Crystal & System & Functional & Remark & Result \\
\hline
Ga vacancy with added H near the interface of amorphous HfO2 on amorphous InGaZnO4 & 1.0 Å into the amorphous InGaZnO4 from interface 1 & HISS & one site in one model; includes a wider rearrangement of the stack; an unsure charge correction; a broken-symmetry spin state; its depth differs with its charge; not checked against measurements & binding energy (positive if bound) relative to a free H atom (charge +1 before and after) 5.52 eV \\
P_Si + H near the 4H-SiC/SiO2 interface (polar faces) & 0.8 Å into the 4H-SiC from interface 1, the Si face, (0001), of 4H-SiC against SiO2 & hybrid DFT (HSE06) & one site in one model; its depth differs with its charge; not checked against measurements & binding energy (positive if bound) relative to a free H atom (charge 0 before and after) 2.94 eV; binding energy (positive if bound) relative to a free H atom (Fermi level at the CBM of 4H-SiC) 2.26 eV \\
V_N–H pair near the Si3N4/GaN heterointerface on the polar faces & 5.1 Å into the amorphous Si3N4 from interface 1, the Ga face, (0001), of GaN against Si3N4 & DFT (r2SCAN) & one site in one model; includes a wider rearrangement of the stack; the carrier is trapped on other atoms nearby; the passivant doesn't stay bonded at the defect; its rebonding leaves an atom further out short of a bond; its depth differs with its charge; not checked against measurements & binding energy (positive if bound) relative to a free H atom (charge +2 before and after) 4.64 eV \\